Calculated properties

Mg2Si3GeO10 (P-1, No. 2) by MACE-MPA-0 (machine-learned potential) -> bulk modulus 161 GPa
BaAgSn3 (I4mm, No. 107) by HSE06 -> bulk modulus 47 GPa
BaSr2CaTe4 (Cmmm) by PBEsol+D3(BJ)-ATM -> bulk modulus 40 GPa
Ti3Zn2In (P4/mmm, No. 123) by PBEsol -> bulk modulus 118 GPa
Sr2RhGaN (P4/mmm, No. 123) by SevenNet-l3i5 (machine-learned potential) -> bulk modulus 67 GPa
MgCd2WO6 (R3) by PET-OMat-S (machine-learned potential) -> bulk modulus 124 GPa
NbHfS4 (P-6m2, No. 187) by LDA -> bulk modulus 59 GPa
TiRu3RhAl3 (Amm2, No. 38) by PBEsol -> bulk modulus 222 GPa
V4W (I4/m, No. 87) by PET-OMat-S (machine-learned potential) -> bulk modulus 188 GPa
In4TeSe2S (Pm, No. 6) by rVV10 -> bulk modulus 26 GPa
CoAu2CuSn2 (Immm, No. 71) by PET-OMat-S (machine-learned potential) (remark: not the ground state) -> bulk modulus 95 GPa
SrMgAu2Si2 (P-3m1, No. 164) by PBEsol -> bulk modulus 80 GPa
CsRbCaH4 (I4mm, No. 107) by PET-OMAD-S+D3(BJ) (machine-learned potential) -> bulk modulus 20 GPa
Mg3HgS4 (P-43m) by PBEsol+D3(BJ) -> bulk modulus 62 GPa
Ag2ZnPbSe4 (I-4, No. 82) by PET-OMAD-S (machine-learned potential) -> bulk modulus 51 GPa
YAgCu (I4mm, No. 107) by HSE06 -> bulk modulus 76 GPa
Hg4S3Te (Amm2) by PET-MAD-S 1.6 (machine-learned potential) -> bulk modulus 49 GPa
Ca5Se4Te (I4/m, No. 87) by HSE06 -> bulk modulus 48 GPa
Fe3Ag3O4 (R-3m) by PET-OMat-S (machine-learned potential) (remark: not the ground state) -> bulk modulus 27 GPa
Zr2CN4 (P-3m1) by PBEsol -> bulk modulus 170 GPa
YBiO2I2 (P4mm, No. 99) by LDA -> bulk modulus 38 GPa
Ra2ZnTeO6 (Fm-3m, No. 225) by LDA -> bulk modulus 137 GPa
YScIn2N4 (P4/mmm, No. 123) by HSE06 -> bulk modulus 187 GPa
BaCaAs2 (P-6m2, No. 187) by PBEsol -> bulk modulus 43 GPa
Cs3AsS3 (R3m, No. 160) by PET-MAD-S 1.6+D3(BJ) (machine-learned potential) -> bulk modulus 17 GPa
In2CrN3 (C2/m, No. 12) by PBEsol -> bulk modulus 197 GPa
HfZr3C2N2 (Pmmm) by PBEsol -> bulk modulus 258 GPa
Ta3In (P4/mmm, No. 123) by PBEsol -> bulk modulus 169 GPa
KGaGe (P63/mmc) by SevenNet-0+D3(BJ) (machine-learned potential) -> bulk modulus 27 GPa
LiSr2NS (P4/mmm, No. 123) by PBEsol -> bulk modulus 57 GPa
AuCuGa4 (P4/mmm, No. 123) by PET-OMat-S (machine-learned potential) -> bulk modulus 75 GPa
Sn2GeSi5 (P3m1, No. 156) by PBEsol -> bulk modulus 71 GPa